First-principles data

Formula, Space group, System, Method, Work function φ [eV], measured
trigonal Co₂Ga₂Ge(01-12), "P-3m1, #164", without spin polarization, r2SCAN+rVV10, 4.85, -
orthorhombic YPdCd₂(131), "Cmcm, #63", -, r2SCAN meta-GGA, 3.70, -
cubic Ti₆IrZn(321), "Pm-3, #200", -, r2SCAN meta-GGA, 3.59, -
tetragonal MnAu(110), "P4/mmm, #123", -, r2SCAN meta-GGA, 4.60, -
monoclinic Ba₅In₂O₂(20-1), "C2/m, #12", -, r2SCAN+rVV10, 2.43, -
triclinic Ag₆Au₃Cd₂(02-1), "P-1, #2", -, r2SCAN meta-GGA, 4.54, -
hexagonal Ti₄SiN₂(10-10), "P6₃/mmc, #194", -, r2SCAN meta-GGA, 3.62, -
ThTaC2, Pnma, (111) surface, r2SCAN meta-GGA, 3.46, -
tetragonal NiRhSn₄(100), "P4/mmm, #123", without spin polarization, r2SCAN meta-GGA, 4.47, -
monoclinic Hf₃Pd₃Al₂(010), "C2/m, #12", -, r2SCAN meta-GGA, 4.38, -
cubic BaAuGa(201), "P2₁3, #198", -, r2SCAN+rVV10, 3.08, -
CrGe2, P6222, "(11-21) surface, no spin", GGA-PBEsol, 4.44, -
hexagonal SrLaAl(0001), "P6₃/mmc, #194", -, r2SCAN meta-GGA, 2.31, -
hexagonal Zr₅Sn₃(0001), "P6₃/mcm, #193", -, r2SCAN meta-GGA, 3.26, -
Co2Be, I4/mmm, (103) surface, r2SCAN meta-GGA, 5.07, -
monoclinic Co₃Pb₅Si(110), "C2/m, #12", -, r2SCAN meta-GGA, 3.92, -
Ru2TiGe, Fm-3m, (110) surface, r2SCAN+rVV10, 4.45, -
hexagonal CaPd₂Au₃(21-30), "P6/mmm, #191", -, r2SCAN meta-GGA, 4.20, -
SrMg11Pt, C2/m, (111) surface, r2SCAN meta-GGA, 3.40, -
cubic magnesium metal (Mg), "P4₁32, #213", (520) surface plane, r2SCAN+rVV10, 3.73, "Mg (P63/mmc): work function = 3.68 eV (polycrystal, photoelectric)"
orthorhombic Sc₄HgS₂(130), "Cmcm, #63", -, r2SCAN+rVV10, 3.49, -
orthorhombic Zr₃Fe₄Si₄(114), "Immm, #71", -, r2SCAN+rVV10, 4.12, -
orthorhombic Ba₂Al₃Si(110), "Pmm2, #25", -, r2SCAN meta-GGA, 3.00, -
monoclinic Zr₅S₂(311), "C2/c, #15", -, r2SCAN+rVV10, 3.40, -
cubic Mo₃Al₂C(210), "P4₁32, #213", -, r2SCAN meta-GGA, 4.34, -
orthorhombic HfPtZn(021), "Cmcm, #63", -, r2SCAN meta-GGA, 3.56, -
orthorhombic Ti₃Ni₄Si₄(015), "Immm, #71", without spin polarization, r2SCAN meta-GGA, 4.42, -
tetragonal KAu₄Sn₂(100), "I-4c2, #120", -, r2SCAN meta-GGA, 3.21, -
trigonal CoNiSb₂(10-10), "P-3m1, #164", -, r2SCAN meta-GGA, 4.79, -
orthorhombic Ba₂Pd₃(010), "Cmcm, #63", -, r2SCAN meta-GGA, 1.92, -
Tl2PbSb, Pbcm, (130) surface, r2SCAN+rVV10, 3.83, -
ReSi, P213, (210) surface, r2SCAN meta-GGA, 4.87, -